First-principles data

monoclinic Rb3Bi2InS6 (rubidium bismuth indium sulfide) (C2/m, no. 12)
functional: HSE06
calculated least direct gap: 2.43 eV
calculated band gap with spin-orbit coupling: 1.89 eV
calculated least direct gap with spin-orbit coupling: 1.91 eV

monoclinic Sr4CeHfO8 (strontium cerium hafnium oxide) (P2/m, no. 10)
functional: HSE06
calculated least direct gap: 4.34 eV
calculated band gap with spin-orbit coupling: 4.21 eV
calculated least direct gap with spin-orbit coupling: 4.29 eV

hexagonal K3ScGe2O7 (P6_3/mmc, no. 194)
functional: r2SCAN
calculated least direct gap: 3.85 eV

Bi2ZnO4 (C2/m)
functional: HSE06
calculated least direct gap: 3.01 eV
calculated band gap with spin-orbit coupling: 2.71 eV
calculated least direct gap with spin-orbit coupling: 2.80 eV

chalcopyrite CdSiSb2
functional: GW (G₀W₀@r²SCAN)
calculated least direct gap: 0.93 eV
quasiparticle weight at valence top: 0.76
quasiparticle weight at conduction bottom: 0.77
calculated band gap with spin-orbit coupling: 0.79 eV
calculated least direct gap with spin-orbit coupling: 0.79 eV

monoclinic CsSrNbO4 (cesium strontium niobium oxide) (P2_1/m, no. 11)
functional: HSE06
calculated least direct gap: 5.69 eV
calculated band gap with spin-orbit coupling: 5.67 eV

orthorhombic VTc2O9 (vanadium technetium oxide) (Cmc2_1, no. 36)
functional: r²SCAN+rVV10
calculated least direct gap: 0.90 eV

Rb3La2DySe6 (C2/m)
functional: HSE06
remark: 4f levels left out
calculated least direct gap: 3.21 eV